{"formula": "Al₅CuMoW", "sg": "P4/mmm, #123", "case": "biaxial ε_∥ = -1.5%, (110) plane", "xc": "PBE", "remark": "doubtful", "density of states within about 0.2 eV of the Fermi energy [states/eV per atom]": 0.125}
{"formula": "KB₂C₆", "sg": "Amm2, #38", "case": "[010] axis strained uniaxially by +0.5%", "xc": "SevenNet-0 (machine-learned potential)", "V/N [Å^3/atom]": 14.1}
{"formula": "SnSi₂", "sg": "Imm2, #44", "case": "+2.25% shear deformation between [010] and [001]", "xc": "rev-vdW-DF2", "orientationally averaged effective hole mass (harmonic average) [m₀]": 0.128, "strain energy [meV per atom]": 2.148, "tangential stress [GPa]": 1.212}
{"formula": "WHfSe₄", "case": "2D form", "xc": "PBE", "density of states within about 0.2 eV of the Fermi energy [states/eV per atom]": 0.537}
{"formula": "simple cubic Sn", "expt.": "Sn (I41/amd): bulk modulus = 52.3 GPa", "xc": "PBE", "B_0 [GPa]": 47}
{"formula": "NbFeSn₂O₆", "sg": "Pmm2, #25", "case": "[010] axis strained uniaxially by +1.6%", "xc": "rev-vdW-DF2", "lattice parameter along the a axis [Å]": 3.818, "lattice constant b [Å]": 7.921, "unit-cell edge length c [Å]": 4.566, "crystal density [g/cm3]": 5.798, "avg. NN distance r_NN [Å]": 1.966, "shortest Sn–neighbor distance in the first coordination shell [Å]": 2.216}
{"formula": "ZrHf₄N₅", "sg": "I4/mmm, #139", "case": "biaxial ε_∥ = -2%, (001) plane", "xc": "LDA", "V/N [Å^3/atom]": 10.8}
{"formula": "SnSi₅", "sg": "P3m1, #156", "xc": "GFN1-xTB (tight binding)", "V/N [Å^3/atom]": 23.4}